Simulation summary

We ran r2SCAN shifted to the HSE06 gap on RaEu2F8 (space group C2/m) and found that its onset of direct absorption at 1 per μm is 5.25 eV, its calculated onset above band gap is 0.01 eV, its onset of direct absorption at 10 per μm is 6.64 eV, its direct absorption at 589 nm is 0.00 per μm and its efficiency of an ideal solar cell 0.5 μm thick by direct absorption is 0.0 %.
We ran r2SCAN+U on Cs1 F4 Fe1 (space group Pmma) and found that its volume is 16.7 Å³/atom.